First-principles data

| crystal | case | theory | remark | result |
|---|---|---|---|---|
| H$_2$O$_2$ oxidation of the Si–H bond of the Si model cluster SiH(SiH$_3$)$_2$–H in water | with 4 extra water molecules treated explicitly, 1 mol L⁻¹ etchant, oxidation via a multistep mechanism | ωB97M-V/SMD//B3LYP-D4 | this method missed its lab check | electronic energy of the reactant complex relative to the isolated reactants -21.4 kJ mol⁻¹; electronic energy of the first saddle point (Si–O bond making with 2 H transfers) relative to the separated-reactant asymptote 58.6 kJ mol⁻¹; E$_{el}$(adduct intermediate) − E$_{el}$(separated reactants) 54.9 kJ mol⁻¹; E$_{el}$(TS2) − E$_{el}$(separated reactants) for H-O bond formation and Si-H and O-O bond cleavage 100.4 kJ mol⁻¹; product complex (PC) electronic energy relative to infinitely separated reactants -440.5 kJ mol⁻¹ |
| Ga–O bond cleavage in GaCl$_2$(H$_2$O)-OGa(OH)$_2$(H$_2$O) (a cluster model of Ga$_2$O$_3$) by HCl in aqueous solution | with 3 extra waters treated explicitly, 1 mol L⁻¹ preassembled etchant, metal first coordinates the incoming group | ωB97M-V/SMD//B3LYP-D4 | this method missed its lab check; includes the metal's uptake of water; the metal may hold too few waters; forms with a further bridge, which can be much lower, were left out | electronic energy of the reactant complex relative to the isolated reactants -111.5 kJ mol⁻¹; E$_{el}$(TS1, Ga-Cl formation) − E$_{el}$(separated reactants) -83.6 kJ mol⁻¹; ΔE$_{elec}$ (separated reactants → INT, bond intact, new metal-bound group other than H2O) -103.4 kJ mol⁻¹; second-step (Ga–O bond scission) transition-state electronic energy relative to the reactants at infinite separation -84.6 kJ mol⁻¹; product complex (PC) electronic energy relative to infinitely separated reactants -86.7 kJ mol⁻¹ |
| the aqueous cleavage of the Zr-N bond of ZrF3-NH2 (a cluster model of the oxidised surface of a nitride of Zr) by HCl | 3 further explicit waters, etchant at 1 mol/L, its parts already together, a path on which the metal first binds the new group | ωB97M-V/SMD//B3LYP-D4 | this method missed its lab check; includes the metal's uptake of water; the metal may hold too few waters | electronic energy of the reactant complex relative to the isolated reactants -250.2 kJ mol⁻¹; E$_{el}$(TS1, Zr-Cl formation) − E$_{el}$(separated reactants) -219.9 kJ mol⁻¹; ΔE$_{elec}$ (separated reactants → INT, bond intact, new metal-bound group other than H2O) -228.4 kJ mol⁻¹; electronic energy of TS2 (Zr-N bond cleavage and H transfer) relative to the separated reactants -194.6 kJ mol⁻¹; product complex (PC) electronic energy relative to infinitely separated reactants -244.8 kJ mol⁻¹ |
| bond-breaking attack by two HF on the Si–C bond of the low-k SiOCH model cluster Si(OSiH$_3$)$_2$(OH)–CH$_3$ in water | explicit solvation by 3 extra waters, 1 molar etchant in preassociated form, associative channel | ωB97M-V/SMD//B3LYP-D4 | this method missed its lab check | electronic energy of the reactant complex relative to the isolated reactants -32.3 kJ mol⁻¹; electronic energy ΔE of transition state 1 (hydrogen transfer and Si–F bond formation) referenced to the free reactants -1.4 kJ mol⁻¹; E$_{el}$(adduct intermediate) − E$_{el}$(separated reactants) -16.4 kJ mol⁻¹; electronic energy of TS2 (Si–C bond cleavage and 2 H transfers) relative to separated reactants 99.2 kJ mol⁻¹; product complex (PC) electronic energy relative to infinitely separated reactants -135.6 kJ mol⁻¹ |
| aqueous Si–H bond cleavage in SiF$_3$-H by H2O with the assistance of H$_3$PO$_4$ | with 3 extra explicit water molecules and 1 M etchant, via an associative route | ωB97M-V/SMD//B3LYP-D4 | this method missed its lab check | electronic energy of the reactant complex relative to the isolated reactants -25.1 kJ mol⁻¹; electronic energy ΔE of transition state 1 (hydrogen transfer and Si–O bond formation) referenced to the free reactants 4.6 kJ mol⁻¹; E$_{el}$(adduct intermediate) − E$_{el}$(separated reactants) -38.9 kJ mol⁻¹; relative electronic energy of TS2 (Si–H scission with H transfer, separated reactants = 0) 30.2 kJ mol⁻¹; product complex (PC) electronic energy relative to infinitely separated reactants -103.6 kJ mol⁻¹ |
| Ga–O bond cleavage in GaCl$_2$(H$_2$O)-OGa(OH)$_2$(H$_2$O) (a cluster model of Ga$_2$O$_3$) by HF in aqueous solution | 1 M etchant, 3 more waters treated explicitly, bond from the metal to the incoming group forms first | ωB97M-V/SMD//B3LYP-D4 | this method missed its lab check; includes the metal's uptake of water; the metal may hold too few waters; forms with a further bridge, which can be much lower, were left out | electronic energy of the reactant complex relative to the isolated reactants -87.7 kJ mol⁻¹; E$_{el}$(TS1, Ga-F formation) − E$_{el}$(separated reactants) -72.0 kJ mol⁻¹; ΔE$_{elec}$ (separated reactants → INT, bond intact, new metal-bound group other than H2O) -90.1 kJ mol⁻¹; second-step (Ga–O bond scission) transition-state electronic energy relative to the reactants at infinite separation -76.4 kJ mol⁻¹; product complex (PC) electronic energy relative to infinitely separated reactants -76.8 kJ mol⁻¹ |
| Cl⁻ attack on a MoO$_2$(OH)-OMoO$_2$OH cluster representing MoO$_3$ with Mo–O bond rupture in aqueous medium | 1 M etchant, 3 more waters treated explicitly, bond from the metal to the incoming group forms first | ωB97M-V/SMD//B3LYP-D4 | this method missed its lab check; includes the metal's uptake of water; the metal may hold too few waters; forms with a further bridge, which can be much lower, were left out | electronic energy of the reactant complex relative to the isolated reactants -92.6 kJ mol⁻¹; E$_{el}$(TS1, Mo-Cl formation) − E$_{el}$(separated reactants) -74.4 kJ mol⁻¹; ΔE$_{elec}$ (separated reactants → INT, bond intact, new metal-bound group other than H2O) -95.5 kJ mol⁻¹; product complex (PC) electronic energy relative to infinitely separated reactants -76.6 kJ mol⁻¹ |
| aqueous oxidation of the Si-As bond of SiH2(OH)-AsH2 (a cluster model of arsenic-doped silicon) by H2SO5 | 3 extra explicit H2O, preassociated etchant at 1 mol/L, multistep oxidation | ωB97M-V/SMD//B3LYP-D4 | this method missed its lab check | electronic energy of the reactant complex relative to the isolated reactants -35.6 kJ mol⁻¹; electronic energy of the first transition state relative to the separated reactants (As-O forms and O-O breaks) 39.1 kJ/mol; electronic energy of the intermediate relative to the separated reactants (with the bond whole after the oxidant has split) -324.1 kJ/mol; electronic energy of the second transition state relative to the separated reactants (Si-O forms and Si-As breaks) -319.3 kJ/mol; product complex (PC) electronic energy relative to infinitely separated reactants -444.5 kJ mol⁻¹ |
| the aqueous cleavage of the Si-O bond of Si(OH)2-O in the ring Si(OH)2O(SiH2O) (a cluster model of strained SiO2) by HF with HCl | 3 further explicit waters, etchant at 1 mol/L, its parts already together, associative path | ωB97M-V/SMD//B3LYP-D4 | this method missed its lab check | electronic energy of the reactant complex relative to the isolated reactants -50.1 kJ mol⁻¹; E$_{el}$(TS1, Si-F formation) − E$_{el}$(separated reactants) -35.1 kJ mol⁻¹; product complex (PC) electronic energy relative to infinitely separated reactants -178.5 kJ mol⁻¹ |
| In-P bond breaking by acid hydrolysis (H$_3$O⁺, aqueous) in the In(OH)$_2$(H$_2$O)-PH$_2$ cluster model of InP | 1 additional explicit water molecule(s), etchant 1 mol/L, hydrolysis pathway | ωB97M-V/SMD//B3LYP-D4 | this method missed its lab check; includes the metal's uptake of water; the metal may hold too few waters; with so few waters the separated reactants lie too high, so the etchant seems too reactive | electronic energy of the reactant complex relative to the isolated reactants -107.3 kJ mol⁻¹; electronic energy of the first transition state relative to the separated reactants (2 H transfers) 1.1 kJ/mol; electronic energy of the intermediate relative to the separated reactants (with the bond whole and no new group other than water on the metal) -70.2 kJ/mol; second-step (In–P bond scission) transition-state electronic energy relative to the reactants at infinite separation -56.5 kJ mol⁻¹; product complex (PC) electronic energy relative to infinitely separated reactants -58.2 kJ mol⁻¹ |
| F⁻ attack on a Zr(OH)$_3$-OZr(OH)$_3$ cluster representing ZrO$_2$ with Zr–O bond rupture in aqueous medium | no added explicit water, 1 mol L⁻¹ etchant, pathway initiated by coordination of the incoming group at the metal | ωB97M-V/SMD//B3LYP-D4 | this method missed its lab check; includes the metal's uptake of water; the metal may hold too few waters; with so few waters the separated reactants lie too high, so the etchant seems too reactive; forms with a further bridge, which can be much lower, were left out | electronic energy of the reactant complex relative to the isolated reactants -71.9 kJ mol⁻¹; E$_{el}$(TS1, Zr-F formation) − E$_{el}$(separated reactants) -66.4 kJ mol⁻¹; ΔE$_{elec}$ (separated reactants → INT, bond intact, new metal-bound group other than H2O) -136.3 kJ mol⁻¹; second-step (Zr–O bond scission) transition-state electronic energy relative to the reactants at infinite separation -51.5 kJ mol⁻¹; product complex (PC) electronic energy relative to infinitely separated reactants -52.0 kJ mol⁻¹ |
| Si-Si scission by HF$_2$⁻(aq) (Si model cluster: SiH$_2$(SiH$_3$)-SiH$_3$) | with 6 extra explicit water molecules and 1 M etchant, via an associative route | ωB97M-V/SMD//B3LYP-D4 | this method missed its lab check | electronic energy of the reactant complex relative to the isolated reactants -10.4 kJ mol⁻¹; E$_{el}$(TS1, Si-F formation) − E$_{el}$(separated reactants) 30.4 kJ mol⁻¹; ΔE$_{elec}$ of the first intermediate (adduct) vs. separated reactants 23.3 kJ mol⁻¹; INT2 electronic energy relative to infinitely separated reactants (bond broken, new substituent on the central atom) 59.0 kJ mol⁻¹; third-intermediate electronic energy relative to separated reactants, after bond scission with a new group on the centre 48.3 kJ mol⁻¹; 2-H-transfer TS4 electronic energy relative to the reactant asymptote 57.4 kJ mol⁻¹ |
| Si–N bond-breaking step in the wet etching of SiCN (modeled by the Si(CH$_3$)$_2$(NH$_2$)-NHSiH$_3$ cluster) by aqueous HF with HCl | explicit solvation by 3 extra waters, 1 molar etchant in preassociated form, associative channel | ωB97M-V/SMD//B3LYP-D4 | this method missed its lab check | electronic energy of the reactant complex relative to the isolated reactants -118.2 kJ mol⁻¹; electronic energy of the first saddle point (Si–F bond making with 3 H transfers) relative to the separated-reactant asymptote -91.8 kJ mol⁻¹; ΔE$_{elec}$ of the first intermediate (adduct) vs. separated reactants -123.6 kJ mol⁻¹; relative electronic energy of TS2 (H transfer, separated reactants as zero) -119.4 kJ mol⁻¹; E$_{elec}$ rel. to isolated reactants (2nd intermediate, adduct) -157.8 kJ mol⁻¹; product complex (PC) electronic energy relative to infinitely separated reactants -184.9 kJ mol⁻¹ |
| Si-H bond scission in SiF$_3$-H by HF$_2$⁻ with NH$_4$⁺ in water | explicit solvation by 3 extra waters, 1 molar etchant in preassociated form, associative channel | ωB97M-V/SMD//B3LYP-D4 | this method missed its lab check | electronic energy of the reactant complex relative to the isolated reactants -21.5 kJ mol⁻¹; ΔE$_{elec}$ of the first intermediate (adduct) vs. separated reactants -39.6 kJ mol⁻¹; ΔE$_{el}$(TS2, Si–F formation) vs. separated reactants -37.1 kJ mol⁻¹; E$_{elec}$ rel. to isolated reactants (2nd intermediate, adduct) -74.0 kJ mol⁻¹; E$_{elec}$ of the Si–O cleavage/H-transfer transition state TS3 relative to the sum of the isolated reactant energies -61.7 kJ mol⁻¹; ΔE(IM3, adduct) relative to separated reactants -75.0 kJ mol⁻¹ |
| Si-Si bond oxidation by H$_2$O$_2$ in water (silicon cluster model Si(SiH$_3$)(OH)$_2$-SiH$_3$) | with 4 extra water molecules treated explicitly, 1 mol L⁻¹ etchant, oxidation via a multistep mechanism | ωB97M-V/SMD//B3LYP-D4 | this method missed its lab check | electronic energy of the reactant complex relative to the isolated reactants -41.4 kJ mol⁻¹; electronic energy ΔE of transition state 1 (hydrogen transfer and Si–O bond formation) referenced to the free reactants 6.9 kJ mol⁻¹; E$_{el}$(adduct intermediate) − E$_{el}$(separated reactants) 4.9 kJ mol⁻¹; ΔE$_{TS2}$ vs. isolated reactants, Si-O formation + Si-Si scission + O-O scission + H transfer 32.7 kJ mol⁻¹; product complex (PC) electronic energy relative to infinitely separated reactants -589.6 kJ mol⁻¹ |
| peroxyacetic acid/HF oxidation of the Si-Si bond in the silicon cluster model SiH(SiH$_3$)(OH)-SiH$_3$, in water | 3 extra explicit H2O, preassociated etchant at 1 mol/L, multistep oxidation | ωB97M-V/SMD//B3LYP-D4 | this method missed its lab check | electronic energy of the reactant complex relative to the isolated reactants -37.8 kJ mol⁻¹; electronic energy ΔE of transition state 1 (hydrogen transfer and Si–O bond formation) referenced to the free reactants 6.1 kJ mol⁻¹; E$_{el}$(adduct intermediate) − E$_{el}$(separated reactants) 1.0 kJ mol⁻¹; ΔE$_{TS2}$ vs. isolated reactants, Si-O formation + Si-Si scission + O-O scission + H transfer 22.1 kJ mol⁻¹; product complex (PC) electronic energy relative to infinitely separated reactants -580.4 kJ mol⁻¹ |
| the aqueous cleavage of the Si-N bond of Si(NH2)2(OH)-N(SiH3)2 (a cluster model of silicon nitride) by HO2⁻ (keeping its O-O bond) | 3 further explicit waters, etchant at 1 mol/L, associative path | ωB97M-V/SMD//B3LYP-D4 | this method missed its lab check | electronic energy of the reactant complex relative to the isolated reactants -70.6 kJ mol⁻¹; E$_{el}$(TS1, Si-O formation) − E$_{el}$(separated reactants) -21.8 kJ mol⁻¹; ΔE$_{elec}$ of the first intermediate (adduct) vs. separated reactants -67.7 kJ mol⁻¹; relative electronic energy of TS2 (H transfer, separated reactants as zero) -13.4 kJ mol⁻¹; E$_{elec}$ rel. to isolated reactants (2nd intermediate, adduct) -14.9 kJ mol⁻¹; electronic energy of TS3 (Si-N bond cleavage) relative to the separated reactants -8.4 kJ mol⁻¹ |
| aqueous HF/H$_3$PO$_4$ etching of the Si-O bond of Si(OH)$_2$F-OH | explicit solvation by 3 extra waters, 1 molar etchant in preassociated form, associative channel | ωB97M-V/SMD//B3LYP-D4 | this method missed its lab check | electronic energy of the reactant complex relative to the isolated reactants -43.0 kJ mol⁻¹; electronic energy ΔE of transition state 1 (hydrogen transfer and Si–F bond formation) referenced to the free reactants -26.3 kJ mol⁻¹; ΔE$_{elec}$ of the first intermediate (adduct) vs. separated reactants -60.4 kJ mol⁻¹; relative electronic energy of TS2 (H transfer, separated reactants as zero) -43.5 kJ mol⁻¹; E$_{elec}$ rel. to isolated reactants (2nd intermediate, adduct) -48.3 kJ mol⁻¹; ΔE(IM3, adduct) relative to separated reactants -60.6 kJ mol⁻¹ |
| the aqueous oxidation of the Si-H bond of SiH2(SiH3)-H (a cluster model of silicon) by H2O2 with NH3 | 3 further explicit waters, etchant at 1 mol/L, its parts already together, multistep oxidation | ωB97M-V/SMD//B3LYP-D4 | this method missed its lab check | electronic energy of the reactant complex relative to the isolated reactants -21.9 kJ mol⁻¹; E$_{el}$(TS1, Si-O formation) − E$_{el}$(separated reactants) 2.0 kJ mol⁻¹; E$_{el}$(adduct intermediate) − E$_{el}$(separated reactants) -3.5 kJ mol⁻¹; E$_{el}$(TS2) − E$_{el}$(separated reactants) for H-O bond formation and Si-H and O-O bond cleavage 57.6 kJ mol⁻¹; product complex (PC) electronic energy relative to infinitely separated reactants -445.8 kJ mol⁻¹ |
| Si–Ge bond cleavage in Si(OH)$_3$-Ge(GeH$_3$)$_3$ (a cluster model of SiGe) by HF in aqueous solution | with 3 extra explicit water molecules and 1 M etchant, via an associative route | ωB97M-V/SMD//B3LYP-D4 | this method missed its lab check | electronic energy of the reactant complex relative to the isolated reactants -47.9 kJ mol⁻¹; electronic energy of the first saddle point (Si–F bond making with 2 H transfers) relative to the separated-reactant asymptote -15.1 kJ mol⁻¹; ΔE$_{elec}$ of the first intermediate (adduct) vs. separated reactants -27.5 kJ mol⁻¹; second-step (Si–Ge bond scission) transition-state electronic energy relative to the reactants at infinite separation -19.7 kJ mol⁻¹; INT2 electronic energy relative to infinitely separated reactants (bond broken, new substituent on the central atom) -41.6 kJ mol⁻¹; ΔE(TS3, H transfer) relative to isolated reactants -26.4 kJ mol⁻¹ |
| Si-N bond breaking by acid hydrolysis (H$_3$O⁺, aqueous) in the SiF$_3$-N(CH$_3$)SiH$_3$ cluster model of SiCN | with 3 extra explicit water molecules and 1 M etchant, via an associative route | ωB97M-V/SMD//B3LYP-D4 | this method missed its lab check | electronic energy of the reactant complex relative to the isolated reactants -24.6 kJ mol⁻¹; ΔE$_{elec}$ of the first intermediate (adduct) vs. separated reactants -18.6 kJ mol⁻¹; relative electronic energy of TS2 (H transfer, separated reactants as zero) -8.3 kJ mol⁻¹; E$_{elec}$ rel. to isolated reactants (2nd intermediate, adduct) -46.8 kJ mol⁻¹; ΔE(TS3, H transfer) relative to isolated reactants -51.6 kJ mol⁻¹; ΔE(IM3, adduct) relative to separated reactants -80.0 kJ mol⁻¹ |
| Si–Si cleavage step in silicon wet etching by aqueous OH⁻ with N(CH$_3$)$_4$⁺ (cluster model Si(SiH$_3$)$_3$-SiH$_3$) | explicit solvation by 3 extra waters, 1 molar etchant in preassociated form, associative channel | ωB97M-V/SMD//B3LYP-D4 | this method missed its lab check | electronic energy of the reactant complex relative to the isolated reactants -27.5 kJ mol⁻¹; E$_{el}$(TS1, Si-O formation) − E$_{el}$(separated reactants) -22.3 kJ mol⁻¹; ΔE$_{elec}$ of the first intermediate (adduct) vs. separated reactants -30.7 kJ mol⁻¹; electronic energy of TS2 (Si–Si bond cleavage) relative to separated reactants -5.3 kJ mol⁻¹; INT2 electronic energy relative to infinitely separated reactants (bond broken, new substituent on the central atom) -10.9 kJ mol⁻¹; ΔE(TS3, H transfer) relative to isolated reactants -3.9 kJ mol⁻¹ |
| Si–N bond cleavage in Si(OH)$_2$F-NHSiH$_3$ (a silicon nitride cluster model) by OH⁻ with N(CH$_3$)$_4$⁺ in aqueous solution | explicit solvation by 3 extra waters, 1 molar etchant in preassociated form, associative channel | ωB97M-V/SMD//B3LYP-D4 | this method missed its lab check | electronic energy of the reactant complex relative to the isolated reactants -98.8 kJ mol⁻¹; electronic energy of the first saddle point (Si–O bond making with 2 H transfers) relative to the separated-reactant asymptote -53.6 kJ mol⁻¹; ΔE$_{elec}$ of the first intermediate (adduct) vs. separated reactants -105.1 kJ mol⁻¹; relative electronic energy of TS2 (H transfer, separated reactants as zero) -65.7 kJ mol⁻¹; E$_{elec}$ rel. to isolated reactants (2nd intermediate, adduct) -78.6 kJ mol⁻¹; ΔE(TS3, H transfer) relative to isolated reactants -72.8 kJ mol⁻¹ |
| wet-chemical Si-Ge bond oxidation in SiGe (SiH$_2$(OH)-GeH$_3$ cluster) by aqueous H$_2$O$_2$ containing NH$_3$ | 3 extra explicit H2O, preassociated etchant at 1 mol/L, multistep oxidation | ωB97M-V/SMD//B3LYP-D4 | this method missed its lab check | electronic energy of the reactant complex relative to the isolated reactants -39.9 kJ mol⁻¹; electronic energy ΔE of transition state 1 (hydrogen transfer and Si–O bond formation) referenced to the free reactants -13.7 kJ mol⁻¹; E$_{el}$(adduct intermediate) − E$_{el}$(separated reactants) -39.0 kJ mol⁻¹; relative electronic energy of TS2 (Ge-O forming, Si-Ge breaking, O-O breaking, H transfer) vs. separated reactants -19.3 kJ mol⁻¹; product complex (PC) electronic energy relative to infinitely separated reactants -504.3 kJ mol⁻¹ |
| aqueous cleavage of the Si-O bond of Si(OH)3-OC2H5 (a cluster model of deposited SiO2) by water | microsolvated by 3 additional waters, in pure water, associative channel | ωB97M-V/SMD//B3LYP-D4 | this method missed its lab check | electronic energy of the reactant complex relative to the isolated reactants -44.6 kJ mol⁻¹; E$_{el}$(TS1, Si-O formation) − E$_{el}$(separated reactants) 1.1 kJ mol⁻¹; ΔE$_{elec}$ of the first intermediate (adduct) vs. separated reactants -3.2 kJ mol⁻¹; electronic energy change from the isolated reactants to transition state 2 (2 transfers of hydrogen) 31.5 kJ mol⁻¹; E$_{elec}$ rel. to isolated reactants (2nd intermediate, adduct) 24.1 kJ mol⁻¹; TS3 electronic energy relative to the sum of the isolated reactant energies (2-fold H transfer) 29.0 kJ mol⁻¹ |
| rupture of the Si–N linkage of Si(NHSiH$_3$)(OH)$_2$-NHSiH$_3$, a molecular model of silicon nitride, by HF together with HCl in aqueous medium | explicit solvation by 3 extra waters, 1 molar etchant in preassociated form, associative channel | ωB97M-V/SMD//B3LYP-D4 | this method missed its lab check | electronic energy of the reactant complex relative to the isolated reactants -74.5 kJ mol⁻¹; electronic energy of the first saddle point (Si–F bond making with 3 H transfers) relative to the separated-reactant asymptote -52.3 kJ mol⁻¹; E$_{el}$(adduct intermediate) − E$_{el}$(separated reactants) -112.3 kJ mol⁻¹; second-step (Si–N bond scission) transition-state electronic energy relative to the reactants at infinite separation -91.1 kJ mol⁻¹; product complex (PC) electronic energy relative to infinitely separated reactants -140.8 kJ mol⁻¹ |
| HF$_2$⁻-mediated Ta–O bond scission in the Ta$_2$O$_5$ model cluster TaO(OH)$_2$-OTaO(OH)$_2$ in water | 1 M etchant, 4 more waters treated explicitly, bond from the metal to the incoming group forms first | ωB97M-V/SMD//B3LYP-D4 | this method missed its lab check; includes the metal's uptake of water; the metal may hold too few waters; forms with a further bridge, which can be much lower, were left out | electronic energy of the reactant complex relative to the isolated reactants -166.5 kJ mol⁻¹; E$_{el}$(TS1, Ta-F formation) − E$_{el}$(separated reactants) -142.0 kJ mol⁻¹; electronic energy of the first intermediate (bond intact, new non-water ligand on the metal) relative to the separated reactants -211.7 kJ mol⁻¹; IM2 electronic energy vs. isolated reactants (non-water ligand added to metal, target bond unbroken) -245.5 kJ mol⁻¹; TS3 electronic energy relative to the sum of the isolated reactant energies (2-fold H transfer) -191.3 kJ mol⁻¹; electronic energy of INT3 with respect to the isolated reactants, target bond still intact and a new group other than water coordinated to the metal -218.2 kJ mol⁻¹ |
| aqueous oxidation of the Si-H bond of SiH$_2$(NH$_2$)-H (a cluster model of hydrogen-rich nitride or polysilazane) by HO$_2$⁻ | with 3 extra water molecules treated explicitly, 1 mol L⁻¹ etchant, oxidation via a multistep mechanism | ωB97M-V/SMD//B3LYP-D4 | this method missed its lab check | electronic energy of the reactant complex relative to the isolated reactants -26.6 kJ mol⁻¹; ΔE$_{elec}$ of the first intermediate (adduct) vs. separated reactants -52.1 kJ mol⁻¹; relative electronic energy of TS2 (H transfer, separated reactants as zero) -27.4 kJ mol⁻¹; E$_{elec}$ rel. to isolated reactants (2nd intermediate, adduct) -70.4 kJ mol⁻¹; ΔE$_{el}$(TS3, Si–O formation) vs. separated reactants -35.2 kJ mol⁻¹; ΔE(IM3, adduct) relative to separated reactants -71.1 kJ mol⁻¹ |
| the aqueous cleavage of the Ti-N bond of TiF3-NH2 (a cluster model of the oxidised surface of a nitride of Ti) by water | 3 further explicit waters, in pure water, hydrolysis | ωB97M-V/SMD//B3LYP-D4 | this method missed its lab check; includes the metal's uptake of water; the metal may hold too few waters | electronic energy of the reactant complex relative to the isolated reactants -162.8 kJ mol⁻¹; ΔE$_{elec}$(TS, Ti–N cleavage) vs. separated reactants -112.1 kJ mol⁻¹; product complex (PC) electronic energy relative to infinitely separated reactants -172.7 kJ mol⁻¹ |
| Ti-O bond scission of Ti(OSiH$_3$)$_2$(OH)-OSiH$_3$ by water in aqueous solution, as a cluster model of Ti silicate | hydrolysis pathway, in pure water, 3 extra water molecules treated explicitly | ωB97M-V/SMD//B3LYP-D4 | this method missed its lab check; includes the metal's uptake of water; the metal may hold too few waters; forms with a further bridge, which can be much lower, were left out | electronic energy of the reactant complex relative to the isolated reactants -47.3 kJ mol⁻¹; ΔE$_{elec}$(TS, Ti–O cleavage) vs. separated reactants -16.8 kJ mol⁻¹; product complex (PC) electronic energy relative to infinitely separated reactants -39.0 kJ mol⁻¹ |
| H$_3$O⁺-assisted Si–O bond scission by aqueous H$_3$PO$_4$ in the Si(OH)$_3$–OB(OH)$_2$ cluster model of borosilicate glass | explicit solvation by 3 extra waters, 1 molar etchant in preassociated form, associative channel | ωB97M-V/SMD//B3LYP-D4 | this method missed its lab check | electronic energy of the reactant complex relative to the isolated reactants -49.6 kJ mol⁻¹; E$_{el}$(TS1, Si-O formation) − E$_{el}$(separated reactants) -24.7 kJ mol⁻¹; ΔE$_{elec}$ of the first intermediate (adduct) vs. separated reactants -37.5 kJ mol⁻¹; relative electronic energy of TS2 (H transfer, separated reactants as zero) -23.0 kJ mol⁻¹; E$_{elec}$ rel. to isolated reactants (2nd intermediate, adduct) -33.4 kJ mol⁻¹; electronic energy of TS3 (Si-O bond cleavage) relative to the separated reactants -27.3 kJ mol⁻¹ |
| the aqueous cleavage of the Si-N bond of Si(NH2)2-NH in the ring Si(NH2)2NH(SiH2NH)3 (a cluster model of silicon nitride) by HF2⁻ | 3 further explicit waters, etchant at 1 mol/L, associative path | ωB97M-V/SMD//B3LYP-D4 | this method missed its lab check | electronic energy of the reactant complex relative to the isolated reactants -53.5 kJ mol⁻¹; E$_{el}$(TS1, Si-F formation) − E$_{el}$(separated reactants) -33.0 kJ mol⁻¹; ΔE$_{elec}$ of the first intermediate (adduct) vs. separated reactants -112.3 kJ mol⁻¹; electronic energy change from the isolated reactants to transition state 2 (2 transfers of hydrogen) -35.8 kJ mol⁻¹; E$_{elec}$ rel. to isolated reactants (2nd intermediate, adduct) -62.9 kJ mol⁻¹; electronic energy of TS3 (Si-N bond cleavage) relative to the separated reactants -51.6 kJ mol⁻¹ |